Relaxed structures from a DFT study of the reaction Ge-Ge + H2O → Ge-OH + H-Ge of one molecule with one Ge-Ge bond in amorphous GeSe

They can include metastable forms, forms that only their symmetry keeps from distorting, and reference structures, such as a clean host or a free molecule. Many lattices were held, and may come from another functional. Learned potentials proposed many of the starting structures, and made any amorphous part.

A cell of the film with the gas or its products, at a minimum along the reaction's path (52 Ge, 2 H, 1 O and 52 Se atoms), relaxed in r2SCAN+rVV10:
107
Lattice="14.0916 0.0484 0.2731 0.0524 14.2498 0.4409 0.2779 0.4466 14.1601" pbc="T T T"
Se 6.133 2.228 0.228
Se 13.647 0.634 0.308
Se 2.958 1.573 0.293
Ge 3.452 6.852 0.585
Ge 0.789 2.522 0.738
Ge 0.906 6.486 0.67
Se 8.708 13.645 0.859
Ge 8.142 3.434 1.049
Se 2.184 10.823 1.31
Se 11.515 3.432 1.577
Ge 8.885 1.186 1.903
Ge 3.482 8.947 2.091
Ge 4.596 1.64 2.316
Ge 8.613 11.738 2.413
Se 3.785 5.284 2.558
Ge 6.155 6.463 2.576
Se 5.686 9.809 2.609
Se 4.595 13.405 2.647
Ge 13.312 6.622 2.829
Se 12.781 8.94 2.895
Ge 11.074 1.529 2.984
Se 0.64 2.692 3.109
Se 0.801 13.171 3.083
Se 7.515 4.359 3.291
Se 9.007 8.05 3.299
Ge 11.643 4.902 3.421
Ge 13.362 0.7 3.639
Ge 6.671 12.926 3.671
Se 7.463 0.881 3.885
Ge 9.404 5.804 3.992
Se 10.451 12.583 3.961
Se 2.444 8.492 4.296
Se 0.335 5.975 4.664
Ge 3.405 6.165 4.975
Ge 5.894 9.37 4.961
Se 3.206 0.807 5.115
Se 5.902 6.837 5.052
Se 10.459 2.131 5.209
Ge 12.173 8.941 5.215
Ge 8.39 9.259 5.326
Ge 12.915 3.925 5.371
Ge 1.451 13.325 5.374
Ge 10.412 10.713 5.496
Se 13.508 0.263 5.989
Se 13.962 10.379 6.01
Se 6.325 12.246 5.976
Ge 9.266 14.157 5.995
Ge 3.681 9.659 6.085
Ge 9.183 5.765 6.429
Ge 1.747 2.288 6.725
Ge 13.138 7.192 6.849
Ge 2.672 11.818 6.96
Ge 4.496 13.533 7.04
Se 11.49 5.249 7.093
Se 9.024 7.983 7.234
Se 3.772 3.63 7.648
Se 7.392 0.724 7.745
Ge 7.679 4.136 7.702
Se 10.705 11.678 7.679
Se 4.013 8.135 7.856
Ge 12.969 10.91 8.101
Ge 1.9 6.825 8.309
O 6.895 9.892 8.36
Se 1.706 0.536 8.547
H 6.253 9.173 8.505
Se 11.036 0.587 8.671
H 6.426 10.698 8.671
Ge 5.02 0.466 8.768
Ge 1.12 11.303 8.865
Se 13.643 3.682 9.083
Ge 9.609 3.993 9.346
Se 6.658 5.781 9.351
Se 12.584 8.936 9.412
Ge 0.912 8.86 9.466
Ge 8.806 0.607 9.569
Ge 11.601 2.658 9.716
Se 5.156 12.265 9.843
Ge 3.039 3.81 9.869
Ge 1.08 2.254 10.055
Ge 8.845 9.744 10.227
Se 10.395 6.005 10.386
Se 2.766 6.043 10.525
Ge 8.338 7.221 10.551
Se 8.475 2.576 11.1
Se 4.652 2.707 11.276
Ge 0.925 12.066 11.266
Ge 6.624 4.284 11.418
Se 8.857 12.952 11.416
Ge 6.622 12.137 11.675
Ge 1.229 9.634 11.817
Se 7.013 9.832 11.941
Se 12.981 13.254 11.974
Ge 13.697 1.203 12.092
Se 11.698 2.43 12.081
Se 3.59 9.619 12.234
Se 10.581 9.6 12.249
Se 2.564 13.421 12.293
Ge 12.117 7.596 12.448
Se 7.665 6.753 12.924
Ge 9.638 5.134 13.267
Ge 4.424 4.045 13.545
Se 0.832 4.872 13.495
Ge 3.662 11.694 13.474
Se 5.774 12.777 13.809
Se 14.009 8.782 13.936
Ge 8.974 8.781 14.01
Se 10.864 6.927 14.546

A cell of the film after the reaction (52 Ge, 2 H, 1 O and 52 Se atoms), relaxed in r2SCAN+rVV10:
107
Lattice="14.0916 0.0484 0.2731 0.0524 14.2498 0.4409 0.2779 0.4466 14.1601" pbc="T T T"
Se 6.071 2.068 0.252
Se 13.632 0.616 0.358
Se 2.881 1.545 0.378
Ge 3.179 6.737 0.693
Ge 0.721 2.543 0.81
Ge 0.645 6.534 0.789
Se 8.73 13.533 1.004
Ge 8.012 3.333 1.094
Se 2.11 10.862 1.343
Se 11.492 3.36 1.59
Ge 8.832 1.122 1.989
Ge 3.303 8.89 2.074
Ge 4.545 1.565 2.376
Se 5.581 9.638 2.43
Se 3.354 5.15 2.62
Ge 5.973 6.289 2.571
Ge 8.637 11.678 2.614
Se 4.556 13.323 2.78
Ge 12.935 6.667 2.89
Ge 11.03 1.479 3.028
Se 8.512 7.458 3.015
Se 12.195 8.938 3.122
Se 0.567 2.731 3.18
Se 0.782 13.211 3.163
Se 7.183 4.084 3.331
Ge 11.453 4.775 3.481
Ge 13.327 0.728 3.71
Ge 6.634 12.841 3.833
Se 7.441 0.791 4
Ge 9.122 5.401 4.025
Se 10.46 12.619 4.199
Se 2.331 8.534 4.338
H 9.241 9.926 4.287
Ge 5.762 9.163 4.756
Ge 8.214 8.967 4.943
Ge 3.057 6.121 4.964
Se 14.171 6.139 4.96
Se 5.617 6.703 5.018
Se 3.177 0.882 5.208
Se 10.392 2.15 5.241
Ge 12.816 3.94 5.44
Ge 1.423 13.391 5.449
Ge 12.02 8.978 5.524
Ge 10.541 10.973 5.994
Se 13.478 0.326 6.06
Ge 3.719 9.708 6.066
Se 13.939 10.375 6.073
Se 6.226 12.267 6.145
Ge 9.249 14.185 6.117
O 8.742 10.808 6.374
Ge 8.961 5.626 6.459
Ge 1.725 2.377 6.792
Ge 12.997 7.129 7.023
Se 8.88 7.935 6.967
Ge 2.692 11.858 6.966
Se 11.294 5.216 7.138
Ge 4.449 13.596 7.133
H 8.549 10.905 7.324
Se 3.773 3.65 7.724
Se 7.32 0.833 7.887
Ge 7.508 4.139 7.948
Se 4.197 8.384 7.96
Se 11.065 12.001 8.07
Ge 2.153 6.925 8.292
Ge 13.184 10.937 8.253
Se 1.591 0.628 8.605
Se 10.977 0.791 8.767
Ge 4.98 0.371 8.932
Ge 1.301 11.301 8.942
Se 13.583 3.84 9.211
Ge 9.526 4.093 9.498
Ge 1.069 8.865 9.531
Se 12.722 8.949 9.508
Se 6.555 5.877 9.558
Ge 8.756 0.736 9.697
Se 5.338 12.156 9.824
Ge 11.548 2.819 9.861
Ge 3.024 3.854 9.939
Ge 1.023 2.351 10.121
Ge 8.748 9.777 10.374
Se 10.307 6.121 10.497
Se 2.804 6.098 10.57
Ge 8.238 7.297 10.732
Se 8.419 2.687 11.275
Ge 0.967 12.1 11.299
Se 4.615 2.721 11.35
Se 8.856 13.085 11.539
Ge 6.526 4.359 11.597
Ge 6.629 12.232 11.766
Ge 1.272 9.666 11.89
Se 13.007 13.297 11.937
Ge 13.671 1.247 12.148
Se 11.664 2.467 12.204
Se 10.587 9.613 12.159
Se 7.068 9.954 12.182
Se 3.623 9.662 12.349
Se 2.605 13.466 12.296
Ge 12.166 7.597 12.381
Se 7.668 6.86 13.127
Ge 9.599 5.158 13.354
Ge 3.651 11.756 13.546
Ge 4.404 3.994 13.648
Se 0.743 4.895 13.572
Se 13.915 8.866 13.948
Se 5.739 12.879 13.887
Ge 9.119 8.848 14.09
Se 10.963 6.947 14.512

A cell of the film with the gas or its products, at a minimum along the reaction's path (52 Ge, 2 H, 1 O and 52 Se atoms), relaxed in r2SCAN+rVV10:
107
Lattice="14.1155 0.3093 -0.1191 0.3107 13.9028 0.3472 -0.1155 0.3459 13.9422" pbc="T T T"
Se 10.97 13.661 0.535
Ge 9.508 7.14 0.829
Ge 12.873 8.161 0.774
Se 0.412 10.849 0.831
Ge 11.05 2.025 0.859
Se 6.828 0.711 1.042
Se 4.201 5.108 0.975
Se 11.6 6.095 1.095
Ge 5.423 11.486 1.414
Se 0.888 7.121 1.609
Ge 13.355 2.194 1.682
Ge 7.391 3.657 1.914
Se 9.436 9.286 1.854
Ge 3.826 9.636 1.972
Se 7.685 6.137 2.109
Se 0.194 3.961 2.315
Ge 1.879 13.361 2.252
Se 2.931 1.628 2.379
Ge 1.423 9.336 2.401
Ge 11.707 9.442 2.534
Ge 9.769 12.623 2.522
Ge 9.566 2.69 2.644
Ge 6.837 12.818 3.115
Se 4.803 7.791 3.192
Se 11.851 11.601 3.469
Ge 4.833 0.692 3.638
Se 13.685 0.741 3.572
Ge 5.615 3.104 3.558
Se 9.735 0.646 3.839
Se 3.242 11.876 3.847
Se 10.702 4.297 3.947
Se 3.932 4.611 4.393
Se 12.482 8.059 4.474
Ge 2.499 2.659 4.619
Se 7.495 10.011 4.636
Ge 0.514 9.033 4.741
Ge 14.106 2.663 5.135
Se 7.31 3.521 5.203
Ge 5.603 8.635 5.272
Ge 11.447 2.857 5.783
Se 2.036 7.564 5.808
Se 4.002 1.186 5.891
Se 9.156 7.025 5.904
Ge 10.733 9.351 5.904
Se 14.213 11.252 5.935
Ge 7.753 1.007 5.979
Ge 2.362 11.723 6.032
Ge 6.733 6.831 6.642
Ge 4.045 10.021 6.716
Ge 7.634 10.885 6.829
Ge 5.918 4.436 7.029
Se 0.152 0.496 7.051
Se 12.183 4.919 7.177
Se 5.547 11.891 7.24
Se 9.456 12.433 7.169
Se 9.567 2.182 7.426
Se 2.394 4.869 7.689
Ge 2.814 13.475 7.816
Ge 10.045 5.903 7.868
Ge 0.823 6.82 7.917
Se 12.02 9.145 8.011
Ge 8.314 4.142 8.086
Se 6.486 0.631 8.328
Ge 8.129 9.351 8.681
Se 6.386 7.738 8.888
Ge 10.206 8.085 9.069
Ge 3.279 9.882 9.108
Ge 13.994 1.751 9.19
Se 1.53 11.56 9.259
Ge 8.521 13.005 9.348
Ge 12.347 3.703 9.505
Ge 5.569 2.624 9.792
Ge 2.113 4.095 9.873
Se 2.138 7.958 10.046
Se 2.152 1.755 10.128
Ge 12.024 12.265 10.161
Se 7.721 3.998 10.438
Se 14.074 5.159 10.526
Se 8.187 10.916 10.49
Se 4.617 11.1 10.717
Se 10.131 14.058 10.705
Ge 0.261 9.556 10.76
Se 13.699 13.916 11.084
Se 3.969 4.785 11.236
H 12.252 6.068 11.398
O 11.268 6.161 11.421
Se 5.636 0.796 11.46
Ge 10.637 8.077 11.494
Ge 2.565 12.561 11.463
H 10.937 5.53 12.12
Ge 8.611 2.64 12.269
Ge 12.69 9.118 12.328
Ge 5.438 9.302 12.277
Se 11.69 11.286 12.434
Se 8.557 7.588 12.512
Se 10.859 3.407 12.651
Ge 1.58 10.567 12.733
Ge 8.562 13.993 12.996
Ge 3.256 3.8 13.395
Se 6.864 4.015 13.497
Ge 4.69 1.511 13.562
Se 3.32 8.99 13.594
Se 0.258 1.649 13.73
Ge 0.687 4.115 13.761
Se 6.747 10.802 13.807
Ge 6.019 6.511 13.874
Se 3.714 13.288 14.197

A cell of the film with the gas or its products, at a minimum along the reaction's path (52 Ge, 2 H, 1 O and 52 Se atoms), relaxed in r2SCAN+rVV10:
107
Lattice="14.1155 0.3093 -0.1191 0.3107 13.9028 0.3472 -0.1155 0.3459 13.9422" pbc="T T T"
Se 10.948 13.723 0.441
Ge 12.932 8.323 0.508
Se 4.273 5.164 0.681
Ge 9.497 7.202 0.652
Ge 10.91 2.099 0.79
Ge 1.271 3.731 0.793
Se 0.434 10.833 0.84
Se 6.819 0.728 1.05
Se 11.609 6.283 1.121
Ge 5.423 11.569 1.432
Se 0.87 7.193 1.562
Ge 13.132 2.193 1.826
Ge 7.191 3.627 1.837
Se 7.589 6.176 1.811
Se 9.405 9.282 1.843
Ge 3.899 9.659 2.045
Ge 1.787 13.388 2.246
Ge 11.696 9.5 2.346
Se 2.883 1.581 2.413
Ge 1.466 9.351 2.429
Ge 9.741 12.683 2.435
Ge 9.382 2.707 2.561
Se 13.844 4.264 2.72
Ge 6.872 12.867 3.135
Se 4.811 7.779 3.23
Se 11.831 11.65 3.32
Se 13.612 0.645 3.61
Ge 5.449 3.046 3.563
Ge 4.694 0.566 3.771
Se 9.709 0.684 3.765
Se 10.392 4.378 3.9
Se 3.228 11.982 3.92
Se 3.735 4.584 4.243
Se 12.463 8.14 4.317
Ge 2.32 2.656 4.607
Se 7.409 10.017 4.647
Ge 0.46 9.104 4.705
Ge 13.953 2.589 5.152
Se 7.134 3.541 5.2
Ge 5.539 8.635 5.322
Ge 11.303 2.91 5.627
Se 1.971 7.608 5.738
Se 9.082 7.121 5.808
Ge 7.67 1.01 5.908
Ge 10.734 9.367 5.862
Se 14.141 11.33 5.887
Se 3.813 1.213 6.049
Ge 2.301 11.753 6.08
Ge 6.699 6.867 6.691
Ge 3.986 10.053 6.759
Ge 7.647 10.822 6.862
Se 12.123 4.931 7.039
Ge 5.907 4.476 7.122
Se 9.419 12.451 7.094
Se 0.017 0.428 7.172
Se 9.515 2.192 7.305
Se 5.549 11.833 7.328
Se 2.277 4.837 7.491
Ge 10.009 5.961 7.715
Ge 0.757 6.799 7.798
Ge 2.709 13.559 7.835
Se 12.05 9.052 7.946
Ge 8.323 4.18 8.014
Se 6.482 0.647 8.255
Ge 8.265 9.299 8.735
Se 6.402 7.793 8.932
Ge 13.904 1.864 9.226
Ge 10.336 7.936 9.167
Ge 3.178 9.779 9.164
Ge 8.496 13.012 9.272
Ge 12.277 3.87 9.459
Se 1.052 11.037 9.557
Ge 5.594 2.673 9.736
Ge 2.068 4.177 9.724
Se 2.074 1.861 10.083
Se 2.24 7.763 10.131
Ge 12.03 12.507 10.069
Se 14.043 5.378 10.329
Se 7.76 4.046 10.377
Se 8.214 10.958 10.475
Se 10.093 14.169 10.589
Se 4.506 11.14 10.669
Se 4.07 4.858 10.889
Se 13.617 14.105 11.193
Ge 0.64 9.261 11.277
Ge 2.42 12.55 11.33
Se 5.625 0.813 11.389
Ge 11.004 7.021 11.401
Ge 12.409 9.094 11.924
Ge 8.671 2.698 12.213
Se 8.87 7.843 12.314
Ge 5.562 9.431 12.265
Se 11.764 11.35 12.259
H 13.936 5.252 12.448
Se 10.792 3.691 12.702
Ge 1.834 10.666 12.943
Ge 8.608 14.048 12.857
Ge 3.246 3.886 13.069
Se 6.818 3.911 13.385
O 13.939 5.467 13.425
Ge 4.685 1.555 13.509
Ge 6.144 6.425 13.494
H 13.005 5.577 13.729
Se 3.483 9.018 13.686
Se 6.78 10.955 13.804
Se 0.24 1.871 13.948
Se 3.673 13.296 14.181

A cell of the film with the gas or its products, at a minimum along the reaction's path (52 Ge, 2 H, 1 O and 52 Se atoms), relaxed in r2SCAN+rVV10:
107
Lattice="14.1155 0.3093 -0.1191 0.3107 13.9028 0.3472 -0.1155 0.3459 13.9422" pbc="T T T"
Se 10.845 13.575 0.526
Ge 10.987 1.936 0.841
Ge 9.456 7.062 0.806
Se 0.468 10.764 0.827
Ge 12.811 8.135 0.856
Se 4.104 5.041 1.007
Se 11.574 6.049 1.041
Se 6.761 0.665 1.063
Se 0.874 7.078 1.444
Ge 5.408 11.462 1.43
Ge 13.298 2.11 1.645
Se 9.414 9.223 1.831
Ge 7.352 3.57 1.949
Ge 3.87 9.552 1.937
Se 7.664 6.051 2.13
Ge 1.841 13.308 2.233
Se 0.117 3.884 2.289
Se 2.89 1.571 2.4
Ge 1.466 9.242 2.379
Ge 11.655 9.377 2.6
Ge 9.716 12.56 2.558
Ge 9.536 2.589 2.66
Ge 6.801 12.773 3.149
Se 4.883 7.759 3.186
Se 11.846 11.558 3.434
Se 13.637 0.676 3.547
Ge 5.567 3.046 3.603
Ge 4.767 0.632 3.694
Se 3.187 11.82 3.825
Se 9.704 0.562 3.871
Se 10.639 4.243 3.939
Se 3.882 4.561 4.418
Se 12.489 8.007 4.496
Ge 2.417 2.639 4.614
Se 7.532 10.01 4.637
Ge 0.561 8.953 4.722
Ge 14.016 2.64 5.059
Se 7.246 3.481 5.256
Ge 5.618 8.655 5.266
Ge 11.414 2.881 5.83
Se 2.108 7.513 5.769
Se 9.138 7.03 5.867
Ge 10.755 9.331 5.935
Se 14.21 11.168 5.913
Se 3.902 1.177 5.965
Ge 2.331 11.706 6.018
Ge 7.715 0.985 6.059
Ge 6.726 6.843 6.631
Ge 4.082 10.077 6.702
Ge 7.656 10.895 6.826
Se 0.11 0.52 7.016
Ge 5.879 4.465 7.066
Se 12.157 4.966 7.183
Se 5.584 11.941 7.195
Se 9.471 12.436 7.186
Se 9.542 2.202 7.466
Se 2.361 4.78 7.669
Ge 10.004 5.902 7.835
Ge 2.749 13.503 7.77
Ge 0.984 6.855 7.965
Se 12.037 9.113 8.039
Ge 8.272 4.155 8.119
Se 6.481 0.646 8.38
Ge 8.132 9.358 8.681
Se 6.386 7.753 8.88
Ge 10.184 8.059 9.024
Ge 13.962 1.882 9.116
Ge 3.378 9.895 9.102
Se 1.436 11.363 9.33
Ge 8.499 13.005 9.356
Ge 12.354 3.87 9.59
Ge 5.498 2.748 9.849
Ge 2.047 4.093 9.881
Ge 12.014 12.436 9.901
Se 2.55 7.833 9.973
Se 2.113 1.753 10.102
Se 7.689 4.075 10.483
Se 8.225 10.903 10.503
Se 14.12 5.318 10.565
Ge 0.463 9.276 10.657
Se 4.618 11.202 10.721
Se 10.106 14.043 10.72
Se 13.653 14.005 10.945
Se 3.976 4.703 11.245
O 11.309 6.134 11.279
Ge 10.536 7.758 11.402
Se 5.549 0.856 11.45
Ge 2.477 12.529 11.475
H 13.491 8.351 11.84
H 11.406 5.73 12.162
Ge 5.517 9.378 12.225
Se 12.337 11.381 12.18
Ge 8.554 2.674 12.296
Se 8.461 7.561 12.525
Ge 12.244 9.075 12.489
Se 10.761 3.47 12.739
Ge 1.592 10.451 12.696
Ge 8.46 14.018 12.998
Ge 3.191 3.741 13.406
Se 6.764 3.967 13.543
Ge 4.62 1.479 13.577
Se 3.425 8.96 13.572
Se 0.207 1.569 13.695
Ge 0.614 4.046 13.718
Se 6.779 10.855 13.817
Ge 5.938 6.447 13.929
Se 3.681 13.229 14.19

A cell of the film after the reaction (52 Ge, 2 H, 1 O and 52 Se atoms), relaxed in r2SCAN+rVV10:
107
Lattice="14.1155 0.3093 -0.1191 0.3107 13.9028 0.3472 -0.1155 0.3459 13.9422" pbc="T T T"
Se 10.842 13.573 0.529
Ge 10.988 1.934 0.84
Ge 9.449 7.063 0.798
Se 0.467 10.762 0.829
Ge 12.802 8.148 0.857
Se 4.104 5.039 1.007
Se 11.569 6.057 1.039
Se 6.758 0.664 1.066
Se 0.863 7.077 1.437
Ge 5.409 11.455 1.426
Ge 13.299 2.1 1.645
Se 9.405 9.225 1.825
Ge 7.35 3.567 1.949
Ge 3.869 9.546 1.933
Se 7.656 6.054 2.119
Ge 1.852 13.297 2.23
Se 0.115 3.877 2.288
Se 2.896 1.565 2.4
Ge 1.465 9.236 2.375
Ge 11.644 9.379 2.605
Ge 9.704 12.567 2.561
Ge 9.537 2.592 2.658
Ge 6.806 12.765 3.147
Se 4.876 7.754 3.191
Se 11.826 11.557 3.449
Se 13.638 0.669 3.547
Ge 5.568 3.04 3.607
Ge 4.767 0.621 3.701
Se 3.2 11.814 3.827
Se 9.702 0.566 3.873
Se 10.641 4.245 3.938
Se 3.882 4.556 4.419
Se 12.484 8.008 4.499
Ge 2.417 2.635 4.612
Se 7.53 10.008 4.638
Ge 0.56 8.95 4.719
Ge 14.016 2.634 5.053
Se 7.25 3.486 5.257
Ge 5.616 8.652 5.268
Ge 11.417 2.883 5.827
Se 2.104 7.511 5.771
Se 9.137 7.03 5.865
Ge 10.755 9.337 5.937
Se 14.209 11.174 5.898
Se 3.899 1.177 5.973
Ge 2.333 11.702 6.017
Ge 7.718 0.993 6.055
Ge 6.728 6.843 6.632
Ge 4.081 10.074 6.709
Ge 7.657 10.894 6.826
Se 0.111 0.519 7.013
Ge 5.888 4.465 7.074
Se 12.162 4.97 7.175
Se 5.585 11.938 7.199
Se 9.469 12.439 7.187
Se 9.546 2.201 7.464
Se 2.361 4.782 7.668
Ge 10.009 5.904 7.829
Ge 2.751 13.502 7.768
Ge 0.99 6.857 7.973
Se 12.041 9.12 8.038
Ge 8.281 4.154 8.122
Se 6.479 0.649 8.375
Ge 8.138 9.356 8.681
Se 6.392 7.752 8.882
Ge 10.193 8.057 9.023
Ge 13.965 1.892 9.105
Ge 3.378 9.893 9.109
Se 1.426 11.348 9.326
Ge 8.496 13.006 9.357
Ge 12.359 3.878 9.584
Ge 5.502 2.736 9.846
Ge 2.051 4.095 9.881
Ge 12.015 12.451 9.897
Se 2.569 7.826 9.983
Se 2.117 1.755 10.093
Se 7.69 4.066 10.483
Se 8.225 10.902 10.502
Se 14.125 5.321 10.565
Ge 0.464 9.25 10.647
Se 4.611 11.21 10.721
Se 10.099 14.049 10.722
Se 13.649 14.024 10.939
Se 3.977 4.702 11.247
O 11.343 6.156 11.313
Ge 10.539 7.767 11.404
Se 5.55 0.848 11.451
Ge 2.455 12.524 11.469
H 13.474 8.363 11.849
H 11.448 5.776 12.206
Ge 5.512 9.379 12.216
Se 12.35 11.401 12.174
Ge 8.556 2.67 12.299
Se 8.458 7.552 12.515
Ge 12.232 9.099 12.494
Se 10.755 3.481 12.746
Ge 1.578 10.441 12.69
Ge 8.458 14.015 12.998
Ge 3.189 3.741 13.405
Se 6.761 3.959 13.541
Ge 4.617 1.475 13.578
Se 3.423 8.958 13.566
Se 0.212 1.559 13.699
Ge 0.611 4.036 13.719
Se 6.776 10.855 13.808
Ge 5.935 6.44 13.916
Se 3.68 13.222 14.188

A cell of the film after the gas was taken out (52 Ge and 52 Se atoms), relaxed in r2SCAN+rVV10:
104
Lattice="14.1155 0.3093 -0.1191 0.3107 13.9028 0.3472 -0.1155 0.3459 13.9422" pbc="T T T"
Se 10.949 13.768 0.426
Se 0.428 10.772 0.726
Ge 11.02 2.141 0.805
Ge 9.62 7.078 0.815
Ge 12.993 8.029 0.81
Se 4.242 5.186 0.933
Se 6.802 0.711 1.015
Se 11.678 6.03 1.26
Ge 5.427 11.522 1.407
Ge 13.319 2.224 1.681
Se 0.995 7.069 1.763
Se 9.501 9.234 1.819
Ge 7.377 3.656 1.948
Ge 3.867 9.638 1.925
Se 7.719 6.138 2.046
Ge 1.829 13.376 2.258
Se 2.898 1.607 2.404
Se 0.209 3.951 2.375
Ge 1.465 9.348 2.382
Ge 11.774 9.438 2.446
Ge 9.803 12.636 2.424
Ge 9.547 2.643 2.655
Ge 6.852 12.833 3.106
Se 4.831 7.806 3.169
Se 11.92 11.628 3.305
Se 13.623 0.751 3.569
Ge 5.575 3.089 3.578
Ge 4.797 0.662 3.669
Se 9.691 0.588 3.809
Se 3.213 11.916 3.845
Se 10.637 4.248 4.008
Se 3.867 4.596 4.367
Se 12.519 8.095 4.429
Ge 2.438 2.648 4.638
Se 7.528 10.035 4.611
Ge 0.547 9.056 4.73
Ge 14.034 2.65 5.175
Ge 5.616 8.684 5.238
Se 7.237 3.498 5.257
Se 2.065 7.572 5.799
Se 3.96 1.181 5.927
Ge 11.379 2.836 5.865
Se 9.187 7.057 5.908
Ge 10.75 9.365 5.856
Se 14.204 11.274 5.909
Ge 2.343 11.767 6.035
Ge 7.701 1.007 6.095
Ge 6.741 6.879 6.609
Ge 4.074 10.085 6.682
Ge 7.669 10.892 6.813
Ge 5.876 4.517 7.044
Se 0.066 0.482 7.124
Se 12.15 4.897 7.242
Se 5.59 11.934 7.203
Se 9.492 12.437 7.165
Se 9.504 2.241 7.519
Se 2.275 4.77 7.705
Ge 2.746 13.501 7.845
Ge 10.032 5.937 7.893
Ge 0.884 6.851 7.936
Se 12.064 9.148 7.935
Ge 8.249 4.227 8.123
Se 6.507 0.652 8.398
Ge 8.182 9.359 8.674
Se 6.414 7.768 8.866
Ge 10.293 8.117 9.085
Ge 3.368 9.894 9.083
Ge 13.837 1.7 9.307
Se 1.515 11.467 9.269
Ge 8.534 13.003 9.327
Ge 12.22 3.764 9.645
Ge 5.449 2.805 9.851
Ge 1.906 4.074 9.913
Se 2.384 7.89 10.009
Ge 12.006 12.184 10.035
Se 1.983 1.736 10.225
Se 7.634 4.159 10.474
Se 8.141 10.935 10.47
Se 13.943 5.247 10.617
Ge 0.427 9.359 10.702
Se 4.655 11.152 10.703
Se 10.227 13.949 10.675
Se 3.879 4.697 11.223
Se 13.639 13.758 11.162
Se 5.542 0.923 11.442
Ge 2.565 12.533 11.44
Ge 10.809 8.288 11.477
Se 11.553 10.604 12.143
Ge 8.61 2.786 12.261
Ge 13.089 8.55 12.3
Ge 5.532 9.355 12.252
Se 8.763 7.592 12.479
Ge 1.659 10.499 12.679
Se 10.696 3.825 12.785
Ge 8.575 14.12 12.969
Ge 3.226 3.814 13.468
Se 6.782 3.969 13.528
Ge 4.635 1.53 13.574
Se 3.407 8.969 13.577
Se 0.217 1.702 13.718
Ge 0.658 4.173 13.794
Ge 6.111 6.483 13.787
Se 6.783 10.865 13.809
Se 3.683 13.296 14.197

A cell of the film with the gas or its products, at a minimum along the reaction's path (52 Ge, 2 H, 1 O and 52 Se atoms), relaxed in r2SCAN+rVV10:
107
Lattice="14.0916 0.0484 0.2731 0.0524 14.2498 0.4409 0.2779 0.4466 14.1601" pbc="T T T"
Se 6.084 2.342 0.356
Se 10.591 6.45 0.434
H 12.133 0.069 0.601
Se 3.027 1.793 0.564
Ge 0.77 6.495 0.728
Ge 3.308 6.88 0.7
Ge 0.778 2.581 0.856
O 11.239 0.257 0.952
H 10.631 13.893 1.019
Se 8.274 13.682 1.116
Ge 8.074 3.485 1.253
Se 2.065 10.892 1.322
Se 11.405 3.365 1.675
Ge 8.647 1.219 2.164
Ge 3.304 8.991 2.175
Ge 4.662 1.74 2.539
Se 5.531 9.827 2.631
Se 3.611 5.307 2.681
Ge 5.989 6.465 2.695
Ge 8.406 11.761 2.663
Se 4.545 13.507 2.796
Ge 13.159 6.6 2.874
Se 12.639 8.927 2.943
Ge 10.913 1.453 3.056
Se 0.475 2.696 3.216
Se 0.702 13.201 3.193
Se 8.88 8.03 3.363
Se 7.351 4.384 3.464
Ge 11.503 4.866 3.507
Ge 13.212 0.698 3.731
Ge 6.54 12.961 3.949
Ge 9.272 5.802 4.124
Se 10.321 12.621 4.096
Se 7.327 0.908 4.199
Se 2.298 8.546 4.414
Se 0.221 5.975 4.689
Ge 5.758 9.362 4.968
Ge 3.203 6.202 5.075
Se 3.179 0.838 5.245
Se 5.732 6.867 5.161
Se 10.371 2.182 5.337
Ge 12.063 8.959 5.273
Ge 8.254 9.301 5.34
Ge 12.765 3.942 5.492
Ge 1.37 13.409 5.471
Ge 10.293 10.725 5.581
Se 13.811 10.457 6.032
Se 13.422 0.325 6.083
Ge 3.607 9.735 6.156
Se 6.197 12.224 6.218
Ge 9.23 14.227 6.241
Ge 9.06 5.834 6.572
Ge 1.757 2.36 6.795
Ge 13.077 7.229 6.893
Ge 2.545 11.855 7.026
Se 11.382 5.345 7.209
Ge 4.376 13.538 7.238
Se 8.771 8.074 7.322
Se 3.822 3.58 7.753
Ge 7.61 4.139 7.823
Se 10.569 11.657 7.787
Se 7.326 0.753 7.941
Se 4.026 8.379 8.038
Ge 12.839 10.897 8.15
Ge 1.989 6.908 8.277
Se 1.598 0.576 8.572
Se 11 0.578 8.825
Ge 0.982 11.293 8.886
Se 13.546 3.752 9.159
Se 12.492 8.883 9.42
Ge 9.525 3.957 9.485
Se 6.564 5.746 9.495
Ge 0.833 8.845 9.459
Ge 5.066 14.506 9.47
Ge 8.775 0.567 9.738
Ge 11.553 2.673 9.844
Se 5.394 12.033 9.817
Ge 2.995 3.843 9.933
Ge 1.012 2.308 10.062
Ge 8.74 9.684 10.42
Se 10.297 5.966 10.539
Se 2.692 6.087 10.541
Ge 8.236 7.169 10.714
Se 8.424 2.537 11.244
Ge 0.864 12.037 11.271
Se 4.526 2.773 11.452
Ge 6.563 4.246 11.557
Se 8.849 12.941 11.627
Ge 1.171 9.602 11.827
Ge 6.618 12.082 11.798
Ge 13.713 1.243 12.098
Se 2.632 13.336 12.128
Se 12.97 13.271 12.082
Se 11.695 2.438 12.219
Se 6.974 9.786 12.187
Se 3.517 9.538 12.317
Se 10.521 9.548 12.27
Ge 12.075 7.52 12.469
Se 7.608 6.713 13.096
Ge 9.582 5.078 13.428
Ge 3.581 11.655 13.485
Se 0.734 4.87 13.558
Ge 4.418 4.22 13.698
Se 13.914 8.781 13.942
Se 5.662 12.77 13.869
Se 0.403 0.902 14.048
Ge 8.94 8.753 14.103
